Computed values

Experimentally, unstrained ZnO (P63mc) has a static permittivity of 9.26. According to r2SCAN meta-GGA, rock-salt zinc monoxide (ε_[111] = -1%, uniaxial) has a static dielectric constant of 23.8.
At the r2SCAN+D3(BJ)-ATM level, AuRbCsP in P21/m, No. 11 (remark: doubtful) shows a static dielectric constant of 12.0.
According to DFT (PBEsol), Ag5YBa2S6 in C2/m, No. 12 (ε_biax = +0.5% in the (010) plane) has a static dielectric constant of 15.6.
According to r2SCAN meta-GGA, CoLaH6 in R-3m, No. 166 has a static dielectric constant of 25.3.